DFT results

CeIr2B2 (Fddd) / DFT (PBEsol) / PBEsol band gap excluding f states (at the Hubbard-I valence) 0.0 eV
C2 Li5 Nd3 (P4/mmm, No. 123) / DFT (PBEsol) / PBEsol band gap excluding f states (at the Hubbard-I valence) 0.0 eV
Cu2 La5 Mg2 Sm3 (F-43m, No. 216) / DFT (PBEsol) / PBEsol band gap excluding f states (at the Hubbard-I valence) 0.0 eV
PbFCl-type EuOCl (P4/nmm) / DFT (PBEsol) / PBEsol band gap excluding f states (at the Hubbard-I valence) 4.7 eV
Na2EuScO4 (R-3m) / DFT (PBEsol) / PBEsol band gap excluding f states (at the Hubbard-I valence) 3.5 eV
Ce1 Ge1 N1 Ni1 (P4/nmm, No. 129) / DFT (PBEsol) / PBEsol band gap excluding f states (at the Hubbard-I valence) 0.0 eV
Co2 Pa1 Si2 (I4/mmm, No. 139) / DFT (PBEsol) / PBEsol band gap excluding f states (at the Hubbard-I valence) 0.0 eV
Br1 Eu1 O1 (P4/nmm, No. 129) / DFT (PBEsol) / PBEsol band gap excluding f states (at the Hubbard-I valence) 4.2 eV
Sm5MgBi3 (P63/mcm) / DFT (PBEsol) / PBEsol band gap excluding f states (at the Hubbard-I valence) 0.0 eV
RbEuAs2O7 (R3) / DFT (PBEsol) / PBEsol band gap excluding f states (at the Hubbard-I valence) 3.9 eV